Computed values

Within r2SCAN, Y4AuSe2S (space group P2/m) is found to have an ωp of 2.91 eV, a root-mean-square Fermi velocity of 3.72 ×10⁵ m/s, a bulk resistivity × electron mean free path of 24.0 ×10⁻¹⁶ Ω m², a minimum unscreened plasma frequency of 2.50 eV, a maximum plasma frequency of 3.15 eV and a resistivity × MFP along the best axis of 21.1 ×10⁻¹⁶ Ω m².

YZn3Al (space group I4mm) was studied in r2SCAN, where its ωp equals 6.13 eV, its root-mean-square Fermi velocity equals 8.89 ×10⁵ m/s, its bulk resistivity × electron mean free path equals 12.1 ×10⁻¹⁶ Ω m², its minimum unscreened plasma frequency equals 5.88 eV, its maximum plasma frequency equals 6.61 eV and its resistivity × MFP along the best axis equals 10.3 ×10⁻¹⁶ Ω m².

LiPtBe4 (space group F-43m) was studied in r2SCAN, where its ωp equals 6.08 eV, its root-mean-square Fermi velocity equals 6.73 ×10⁵ m/s and its bulk resistivity × electron mean free path equals 9.33 ×10⁻¹⁶ Ω m².

Within r2SCAN, Sc6Si2AsSe3 (space group C2/m) is found to have an ωp of 3.19 eV, a root-mean-square Fermi velocity of 6.27 ×10⁵ m/s, a bulk resistivity × electron mean free path of 31.2 ×10⁻¹⁶ Ω m², a minimum unscreened plasma frequency of 2.83 eV, a maximum plasma frequency of 3.46 eV and a resistivity × MFP along the best axis of 27.0 ×10⁻¹⁶ Ω m².